Calculated properties

With r²SCAN+rVV10, we obtain for the reaction O-H* + MoO2Cl2 → O-MoO2Cl* + HCl at a full inhibitor layer of benzotriazole (bound by benzotriazole + OH* → C6H4N3* + H2O; 2.1 per nm²), less one molecule per cell, on amorphous SiO2 with 4.1 OH per nm² (1.45 nm² cell) (remark: not checked against measurements; one patch of a glass that a learned potential made; the reference layer relaxed to a lower form; the slab has a lower form) a transition-state energy (relative to the separated reactants) of 0.23 eV, an activation barrier (from the adsorbed state) of 1.08 eV, a reaction energy (from the separated reactants to the adsorbed products) of -0.04 eV and a reaction energy (from the separated reactants to the separated products) of 0.30 eV.
Calculations on CH2C(O)CHCC(C)CC(ads) → CHC(O)CHCC(C)CC(ads) + H(ads) on the Ru(10-11) surface with optB88-vdW//rev-vdW-DF2 (remark: the same calculation in rev-vdW-DF2 missed its lab check) yield an activation barrier from the adsorbed reactant of 0.67 eV.
With r²SCAN+rVV10, we obtain for a free-standing (111) slab of cubic (Fm-3m) HfO2 with 5 cation layers (in-plane lattice relaxed, with areas as cut, bare, held to its symmetry) (remark: not checked against measurements; keeps its phase only while its symmetry is held) a mean bond length of O bound to 3 cations (at the surface) of 2.18 Å, a mean Bader charge of O bound to 3 cations (at the surface) of -1.34 e, a mean bond length of O bound to 4 cations (at the surface) of 2.16 Å and a mean Bader charge of O bound to 4 cations (at the surface) of -1.35 e.
Calculations on an O atom (bonded to 4 In; 2.71 Å from the defect) at an O vacancy holding one H (charge +1; as H on metal; the missing O was bonded to 4 In; nearest metals In at 2.2 Å, In at 2.3 Å, In at 2.5 Å, In at 2.5 Å and Ga at 3.5 Å) in amorphous InGaZnO4 of low density (5.53 g/cm³) with DFT-r2SCAN (remark: not checked against measurements; a learned potential made the glass; without the cell's charged background, about 0.2 eV higher per unit of positive charge; with the core hole its sign may differ) yield an initial-state O 1s binding-energy shift (relative to its element's mean in the defect-free film) of 0.06 eV and an initial-state O 1s binding-energy shift (relative to the same atom without the defect) of 0.11 eV.
Calculations on the reaction Si-Si + HF → Si-F + H-Si of one molecule with one Si-Si bond in amorphous SiOₓ with x = 1.75 (modelled as Si40O70) (at one 2.37 Å bond picked for a low transition state, with the attacked Si bonded to 3 O and 1 Si, and the leaving Si to 3 O and 1 Si at angles of 107°, 110° and 112° to the bond) with PBE0-D3(BJ) on r²SCAN+rVV10 geometries (remark: barely checked against measurements; the glass is a bond-switching model; other bonds change too; probably about 0.2 eV too low, to judge by coupled cluster on molecules; the highest of 2 saddles; a higher saddle may lie on the way) yield a transition-state energy (relative to the free gas and the empty glass) of 1.32 eV and an activation barrier (from the molecule's lowest state beside the bond) of 1.69 eV.
Calculations on a bilayer of α-In2Se3 (fourfold side up) on α-In2Se3 (fourfold side down) midway between AbBcA BaCcB and AbBcA CbAaC stacking (under a vertical pressure of 2 GPa, sites lettered from the bottom, anions in capitals) with rev-vdW-DF2 (remark: not checked against measurements; a layer's own planes slip at some shifts, so it may keep its form only by symmetry; sensitive to the choice of valence shells) yield an energy (enthalpy) relative to AbBcA BaCcB stacking of 47.44 meV per unit cell and an interlayer spacing between the facing atomic planes of 2.763 Å.
With CCSD(T)//ωB97X-D3(BJ), we obtain for the reaction AsFCl2(g) → AsCl2(g) + F(g) (remark: not checked against measurements) a bond dissociation energy at 0 K of 4.56 eV.
With LAK, we obtain for a V_O defect in the TiN(111)–m-HfO2(001)–TiN(111) sandwich (distance to the outermost electrode plane 7.4 Å, interface 1, in HfO2 (monoclinic), coordination 3 Hf, sheet density 6.3×10¹³ cm⁻²) (remark: one site in one model; not checked against measurements) a formation energy at the electrode's Fermi level (against O2 molecules) of 6.71 eV, a scavenging energy to move this site's O into the electrode (negative if favourable) (on an inner site of the electrode's N, which is pushed towards the interface or into it) of 6.83 eV, a scavenging energy to move this site's O into the electrode (negative if favourable) (in a vacancy of N that the electrode already has) of 2.01 eV and an energy to move this site's O to the nearer interface (negative if favourable) of 1.56 eV.
With ωB97M-V//ωB97X-D3(BJ), we obtain for the gas-phase dissociative electron attachment e⁻ + Si(OH)3(OMe) → Si(OH)2(OMe) + OH⁻ (remark: not checked against measurements) a thermochemical threshold energy at 0 K of 4.21 eV.
Calculations on an isolated pair of neutral Nb and Tl atoms (lowest electronic state found, spin-unrestricted) with scalar-relativistic Hartree-Fock (remark: unlike r2SCAN's) yield a net number of unpaired spins (0.4 Å apart) of 4, a net number of unpaired spins (0.45 Å apart) of 4, a net number of unpaired spins (1 Å apart) of 4, a net number of unpaired spins (1.1 Å apart) of 4, a net number of unpaired spins (1.2 Å apart) of 4 and a net number of unpaired spins (1.8 Å apart) of 6.
Calculations on the reaction Al(CH3CH(CH2)CH3)3(g) + Ir(CH2CHCH2)3(g) → IrAl(s) + 7 CH3CCH(g) + 7 H2(g) with rev-vdW-DF2 (remark: this method missed its lab check, putting depositions too far uphill) yield an electronic reaction energy of 13.42 eV, a reaction free energy with each gas at 1 bar (200 °C) of 2.95 eV, a reaction free energy with each gas at 1 bar (300 °C) of 1.17 eV and a reaction free energy with each gas at 1 bar (400 °C) of -0.62 eV.
With PW6B95-D3(BJ)//ωB97X-D3(BJ), we obtain for the complex of Zr(C2H5)Cl3 with Zn(C2H5)Cl formed when ZrCl4 and Zn(C2H5)2 exchange ligands in the gas phase (multiplicity = 1) (remark: not checked against measurements) an enthalpy at 298 K relative to the separated reactants of -58.6 kJ/mol.
Calculations on the point defect P(i) in GaP (gallium phosphide) (most favourable atomic arrangement for each defect charge) with DFT-HSE06 (remark: not checked against measurements) yield a transition level above valence band (+1/0) of 1.19 eV, a pressure coefficient of the transition level's height above the valence band (+1/0) of -9 meV/GPa and a pressure coefficient of the transition level's depth below the conduction band (+1/0) of -11 meV/GPa.
Calculations on an O vacancy holding one H in amorphous Ga-Zn oxide (Ga:Zn = 1:5) (charge +1, with H bonded to Zn at 1.63 Å, Zn at 1.67 Å, and 2.76 Å from the nearest O) with DFT-r2SCAN (remark: a learned potential made the glass; this method's wavenumbers just missed their lab check) yield a highest harmonic wavenumber of H of 1529 cm-1 and a Bader charge of H of -0.39 e.
With RPBE at r²SCAN's lattice, we obtain for interstitial N in C (Fd-3m) (charge +1, C2 but nearly C2v symmetry, local vibrational mode: the highest of 3, mainly a stretch of C-N) a harmonic wavenumber of 1853 cm-1.
With BEEF-vdW on rescaled rev-vdW-DF2 geometries, we obtain for In in place of one Rh atom 4.3 Å below the Al/Rh-terminated RhAl(110) surface (remark: the same calculation in rev-vdW-DF2 missed its lab check on pure metals) a substitution energy (In taken from gaseous InH3 minus 3/2 H2, Rh returned to solid Rh) of 2.02 eV.